DFT results

the gas-phase ion-pair formation e⁻ + GeCp2 → GeCp⁺ + Cp⁻ + e⁻ by ωB97M-V//ωB97X-D3(BJ) (remark: not checked against measurements) => thermochemical onset at 0 K 5.93 eV
gas-phase dissociative ionization e⁻ + MoO2Cl(OEt) → MoOCl(OEt)⁺ + O + 2 e⁻ by r2SCAN-D4//ωB97X-D3(BJ) (remark: not checked against measurements) => thermochemical onset at 0 K 14.46 eV
gas-phase dissociative ionization e⁻ + GaH3(py) → GaH2(py)⁺ + H + 2 e⁻, py: pyridine by ωB97M-V//ωB97X-D3(BJ) (remark: not checked against measurements) => thermochemical onset at 0 K 8.53 eV
electron attachment to an isolated C2F5CN molecule with dissociation into neutral C2F5 and the CN⁻ anion, parent molecule: pentafluoropropionitrile by PBE0-D3(BJ)//ωB97X-D3(BJ) (remark: not checked against measurements) => thermochemical onset at 0 K 0.85 eV
gas-phase dissociative ionization e⁻ + CuCl(vtms) → CuCl⁺ + SiMe3(vinyl) + 2 e⁻, vtms: vinyltrimethylsilane by B2GP-PLYP-D3(BJ)//ωB97X-D3(BJ) (remark: not checked against measurements) => thermochemical onset at 0 K 12.08 eV
the gas-phase dissociative ionization e⁻ + SiMe2(NMe2)2 → SiMe2(NMe2) + NMe2⁺ + 2 e⁻ by ωB97M-V//ωB97X-D3(BJ) (remark: not checked against measurements; a ground state's spin is unsure; the ion is taken intact, though it has a lower isomer) => thermochemical onset at 0 K 12.99 eV
gas-phase dissociative ionization e⁻ + RuCpEt(CO)2 → RuCp(CO)2⁺ + C2H5 + 2 e⁻ by PBE0-D3(BJ)//ωB97X-D3(BJ) (remark: not checked against measurements) => thermochemical onset at 0 K 9.06 eV
gas-phase electron-impact dissociative ionization LiH + e⁻ → Li⁺ + H + 2e⁻ by B2GP-PLYP-D3(BJ)//ωB97X-D3(BJ) (remark: not checked against measurements) => thermochemical onset at 0 K 7.72 eV